Eu2 Ir3 Pt1 [R-3m, No. 166] was studied in mBEEF, where its D(E) averaged from about 0.4 eV below to about 0.4 eV above EF equals 2.139 states/eV per atom, its spin polarization P close to the Fermi level equals 75.99 % and its max. atomic spin moment ms equals 6.603 μB.
A neutral O vacancy defect in a sheet of vanadium oxytrifluoride (40-atom supercell) was studied in DFT-PBEsol (remark: doubtful), where its ionization energy equals 6.57 eV.
Ir4 Ni2 Pd3 [Immm, No. 71] was studied in DFT-PBEsol, where its cell volume per atom equals 13.5 Å³ per atom.
hexagonal YGaO3 [P6_3cm, No. 185] was studied in r2SCAN+rVV10, where its formation energy equals -3.06 eV/atom.